Calculations on the reaction Cu(dmap)* + H* → Cu* + Hdmap* on Al-terminated θ-CuAl2(001) (Hdmap: 1-dimethylamino-2-propanol, dmap: 1-dimethylamino-2-propoxide) with rev-vdW-DF2 (remark: the saddle is only one stage's, and another may be higher; DFT didn't follow the whole path) yield a dTS(Cu-N), breaking bond of 2.06 Å, a transition-state O–H distance for the bond being formed of 1.32 Å, a magnitude of the TS imaginary frequency with the slab atoms held fixed of 1214 cm⁻¹, a Bader charge on the adsorbate in the transition state (net) of -0.99 e and a ΔZPE‡ (forward) of -0.08 eV.